Simulation summary

- HfSTe, nanosheet, 180°-twisted bilayer, Te-on-Te stacking: rSCAN density of states within about 0.2 eV of the Fermi level 0.155 states/eV per atom
- NbSe₂, nanosheet, 180°-twisted bilayer, Se-on-Se stacking: PBE+D3(BJ) density of states within about 0.2 eV of the Fermi level 0.890 states/eV per atom, binding energy of the two layers 0.401 J/m²
- NbS₂, nanosheet, bilayer, 0° twist, S at the hollow site: vdW-DF-cx density of states within about 0.2 eV of the Fermi level 0.840 states/eV per atom
- SnSeTe, nanosheet, parallel-stacked bilayer, Te on top of Se: DFT (LDA) density of states within about 0.2 eV of the Fermi level 0.442 states/eV per atom
- TaS2, sheet, two layers, parallel, S over a hollow: LDA (VWN) density of states within about 0.2 eV of the Fermi level 0.744 states/eV per atom